Tm₄AsS₃ in #221 was studied in r2SCAN+rVV10, where its formation energy per atom equals -2.15 eV per atom.

Pb₂Se₅ in #1 was studied in HSE06 with spin-orbit coupling, where its offset of the lowest direct bandgap above the fundamental bandgap (HSE06 hybrid functional with spin–orbit interaction) equals 0.23 eV and its spin–orbit lowering of the HSE06 gap E_g equals 0.11 eV.